Computed values

Q: What does optPBE-vdW give for Fe2Pt3Cu2 (C2/m)?
A: The near-Fermi-level density of states (DOS, window half-width ≈ 0.2 eV) is 0.680 states/eV per atom, the spin polarization near E_F is -40.81 % and the max. atomic spin moment m_s is 2.754 μB.